{"formula": "TiZn2Ge", "sg": "P4/mmm", "case": "on the lattice of HfZn2Ge", "xc": "PBEsol", "phonon-induced electrical resistivity parallel to the basal plane at 300 K [μΩ cm]": 13.64, "c-axis resistivity due to electron-phonon scattering at 300 K [μΩ cm]": 16.79, "electron-phonon coupling parameter": 0.284, "average distance an electron travels between collisions at 300 K [nm]": 9.758}
{"formula": "ordered Ca2NCl0.5I0.5", "sg": "P-6m2", "case": "-1% uniaxial strain along [11-20]", "xc": "HSE06", "lowest zone-center optical phonon frequency (negative if imaginary) [cm-1]": 59.90}
{"formula": "CaInAlGe2", "sg": "P3m1", "xc": "PET-OMAD-S (machine-learned potential)", "incompressibility [GPa]": 52}
{"formula": "PtZnSi", "sg": "F-43m", "xc": "r2SCAN", "V/N [Å3/atom]": 16.3}
{"formula": "ordered Sn0.125Si0.875", "sg": "Cm", "case": "-1.6% biaxial strain in the (001) plane", "xc": "HSE06", "calculated Eg (direct) [eV]": 1.060, "ΔE vs. the undeformed cell [meV per atom]": 6.475, "mean in-plane stress σ∥ (positive = tensile) [GPa]": -3.045}
{"formula": "HgZn4Te5", "sg": "I-4m2", "xc": "DD-r²SCANH", "calculated band gap Eg [eV]": 1.55}
{"formula": "Zn3S2Te", "sg": "P3m1", "xc": "r2SCAN", "reciprocal of the direction-averaged inverse hole effective mass [m₀]": 0.294}
{"formula": "In6GaSbAs6", "sg": "R3m", "xc": "PET-OMAD-S (machine-learned potential)", "Voigt–Reuss–Hill shear modulus [GPa]": 26.14, "VRH-averaged elastic modulus E [GPa]": 67.38, "stiffness matrix element C11 [GPa]": 93.85, "stiffness matrix element C12 [GPa]": 35.29, "stiffness matrix element C13 [GPa]": 29.77, "stiffness matrix element C33 [GPa]": 100.8}
{"formula": "Sb2Se2Te", "sg": "R3m", "case": "+1.2% uniaxial strain along [1-100]", "xc": "r²SCAN+D3(BJ)", "ΔE vs. the undeformed cell [meV per atom]": 0.843, "uniaxial stress (+ tensile, − compressive) [GPa]": 0.787}
{"formula": "ordered Hf0.25Ti0.75C", "sg": "Pm-3m", "xc": "OFR2", "V/N [Å3/atom]": 10.7}
{"formula": "VSe2", "sg": "R3m", "case": "at 2 GPa", "xc": "HSE06+D3(BJ)", "maximum local spin moment [μ_B]": 1.141}
{"formula": "NaBaAs", "sg": "F-43m", "xc": "RPA@r²SCAN", "heat of formation [eV per atom]": -0.99}